First-principles data

## cation-ordered rock-salt lithium orthoniobate
HSE results
theoretical width of the largest electronic gap close to E_F: 5.508 eV
theoretical gap between the highest occupied and lowest unoccupied levels: 5.508 eV

## Ag3PS4 (space group Pmn21), Cr substituting for Ag (site 1 of 2), 1 in 12
HSE results
a-axis lattice constant: 7.721 angstrom
lattice parameter b: 6.879 angstrom
unit-cell edge length c: 6.578 angstrom
average distance from the dopant site to its 4 nearest neighbors: 2.516 angstrom
relative change in volume per atom: -0.705 %

## SiSn (space group P4_322), (001) surface plane, H-capped slab of thickness 11.9 Å
MS1 results
electron affinity (EA): 3.69 eV

## TaRhCo4 (space group F-43m), nickel-for-cobalt substitution, 1 in every 16 substituted
r²SCAN results
remark: doubtful
total spin moment m_s of the cell: 26.78 μB

## BaOsCoO6 (space group P312), neutral osmium interstitial, simulation box of 27 atoms
r²SCAN+rVV10 results
total spin moment m_s of the cell: 3 μB
maximum local spin moment: 1.272 μB

## TiTa5Al2C4 (space group P3m1), Hf substituting for Ti, 1 in 4
r²SCAN-L results
density of states within about 0.4 eV of the Fermi energy: 0.291 states/eV per atom

## W2CoPt (space group I4/mmm), neutral vacancy on the cobalt sublattice, pure-element reservoirs, 36-atom supercell
MACE-MPA-0 (machine-learned potential) results
E_form: 2.29 eV

## barium manganese niobate (space group P-3m1), neutral vacancy on the oxygen sublattice (next to 2 Nb), simulation box of 30 atoms
vdW-DF2 results
remark: doubtful: the moment doesn't fit the electron count, so bands are partly filled on this k-mesh
total spin moment m_s of the cell: 8.884 μB
maximum local spin moment: 4.267 μB

## TaSe2 (space group P-6m2), Sr substituting for Ta (site 3 of 3), 1 in 16
rVV10 results
density of states within about 0.4 eV of the Fermi energy: 0.659 states/eV per atom

## FeCoAl2 (space group P4/mmm)
GGA-PBEsol results
density of states within about 0.4 eV of the Fermi energy: 0.773 states/eV per atom
electron spin polarization in an energy window around E_F: -34.58 %
maximum local spin moment: 0.524 μB

## Mg4Ag5Zn, slab model of the (110) surface, thickness ≈ 9 Å, In substituted for the outermost Mg
HSE12s results
remark: doubtful
density of states within about 0.2 eV of the Fermi energy: 0.303 states/eV per atom

## Fe11Si5 (space group Pm-3m)
r²SCAN results
density of states within about 0.4 eV of the Fermi energy: 0.703 states/eV per atom
electron spin polarization in an energy window around E_F: -7.13 %
maximum local spin moment: 2.769 μB

## Nb14FePt (space group P4/mmm), neutral vacancy on the niobium sublattice (site 3 of 5), simulation box of 32 atoms
BEEF-vdW results
density of states within about 0.4 eV of the Fermi energy: 0.894 states/eV per atom

## Sr2PdCu3Sn4 (space group P-4m2), neutral antisite palladium on the tin sublattice (site 2 of 3), simulation box of 30 atoms
OFR2 results
density of states within about 0.4 eV of the Fermi energy: 0.439 states/eV per atom

## Ti2TaMn3 (space group P4/mmm), (110) surface plane, 8.4-Å-thick slab
AM05 results
remark: doubtful
density of states within about 0.2 eV of the Fermi energy: 1.302 states/eV per atom

## ScHfPt4Si2 (space group Amm2), neutral Hf vacancy, 32-atom cell, from the pure elements
GGA-PBEsol results
E_form: 3.46 eV